Simulation summary

Crystal & Symmetry & Case & Functional & Remark & Result \\
\hline
cubic Na$_5$C$_3$N$_6$ & Im-3m, #229 & $\mathrm{O_{C}}$ center, 1 in 6 & DFT-PBE & doubtful & density of states within about 0.4 eV of the Fermi energy 0.330 states/eV per atom \\
ThGeSe & I4/mmm & - & DFT-PBEsol & - & density of states within about 0.4 eV of the Fermi energy 0.232 states/eV per atom; G$_H$ 56.56 GPa; polycrystalline Young's modulus (Hill) 142.6 GPa; elastic stiffness constant C$_{11}$ 167.5 GPa; elastic stiffness constant C$_{12}$ 70.12 GPa; elastic stiffness constant C$_{13}$ 65.97 GPa \\
hexagonal Zr$_6$MnTe$_2$ & P-62m, #189 & - & DFT-PBE & - & density of states within about 0.4 eV of the Fermi energy 0.850 states/eV per atom; spin polarisation in the vicinity of the Fermi level -8.37 %; max. atomic spin moment m$_s$ 1.417 μ_B \\
hexagonal GeSb$_2$Te$_4$ & - & neutral $\mathrm{Sb_{Te}}$ center (next to 3 Ge and 3 Te), 28-atom cell & DFT-PBE & - & density of states within about 0.4 eV of the Fermi energy 0.472 states/eV per atom \\
orthorhombic HfNbTi$_2$O$_8$ & Pmmm, #47 & - & DFT-PBEsol & - & density of states within about 0.4 eV of the Fermi energy 0.389 states/eV per atom \\
BaNi2Al9 & P6/mmm & - & DFT-PBEsol & - & density of states within about 0.4 eV of the Fermi energy 0.349 states/eV per atom \\
cubic Cu & Fm-3m, #225 & neutral $\mathrm{H_{i}}$ center, 27-atom cell & DFT-PBEsol & - & density of states within about 0.4 eV of the Fermi energy 0.287 states/eV per atom \\
rhombohedral Co$_4$Ag$_3$Pd & R-3m, #166 & - & DFT-PBEsol & - & density of states within about 0.4 eV of the Fermi energy 1.197 states/eV per atom; spin polarisation in the vicinity of the Fermi level -75.46 %; max. atomic spin moment m$_s$ 1.801 μ_B \\